Within r2SCAN-D4//ωB97X-D3(BJ), SbHF2 → SbF2 + H (gas phase) (remark: not checked against measurements) is found to have a bond dissociation energy (BDE) at 0 K of 2.63 eV.